Task: estimate the HSE06 result for K substituting for Hf in hafnium orthosilicate (HfSiO4) (space group I41/amd, tetragonal) (remark: the host's gap may be too narrow).
Answer: transition level above valence band (-1/-2) 1.32 eV, transition level below conduction band (-1/-2) 5.92 eV, transition level above valence band (-2/-3) 1.58 eV and transition level below conduction band (-2/-3) 5.67 eV